r2SCAN+rVV10 predicts that the band of the rock of CH3 bonded to C (mixed with the rock of CH3 bonded to N; the 2nd highest in wavenumber of 4 such; 4 modes per cell) at the reacting site after the step O-H* + Hf(NEtMe)4 → O-Hf(NEtMe)3* + HNEtMe on amorphous SiO2 with 4.1 OH per nm² (1.5 nm² cell) (remark: one small patch, and a learned potential made the glass; the product may have lower forms) has a share of the named motion in the band of 35 %.
r2SCAN+rVV10 predicts that the band of the skeletal bend at CH bonded to two C and Hf (mixed with the skeletal bend at Hf bonded to five C, two N and Si; bend of CH bonded to two C and Hf; 2 modes per cell) at the reacting site after the step Si-H* + HfCp(NMe2)3 → Si-Hf(C5H5)(NMe2)2* + HNMe2 on Si(100)-(2×1), with one H on each dimer atom (1.2 nm² cell) (remark: the product may have lower forms) has a share of the named motion in the band of 55 %.
r2SCAN+rVV10 predicts that the band of the bend of OH bonded to two Al (mixed with the bend of OH bonded to two Al and Hf; the 2nd highest in wavenumber of 4 such; 2 modes per cell) at the reacting site after the step O-H* + O-HfCl3* → (O)2HfCl2* + HCl (earlier: HfCl4 binds at O-H and loses Cl as HCl) on hydroxylated alpha-Al2O3 (0001) carrying 15.3 × 10¹⁴ bridging OH/cm² (1.4 nm² cell) (remark: the product may have lower forms) has a share of the named motion in the band of 74 %.
r2SCAN+rVV10 predicts that the band of the rock of NH2 bonded to Si (the higher in wavenumber of 2 such; one mode per cell) on amorphous Si3N4 with 4.3 NH2/nm² and 4.3 NH/nm² (1.2 nm² cell) (remark: one small patch, and a learned potential made the glass) has a share of the named motion in the band of 75 %.